monoclinic HfO2 in P21/c, Nb on Hf's site next to Zr on Hf's site, charge 0, spin 1/2, about C1 symmetry, nucleus: Hf with 7 O at 2.04 to 2.24 Å, 3.41 Å from the atom with the most spin | PBEsol on HSE06 geometries | atomic spin population (Voronoi partitioning): 0.010 electrons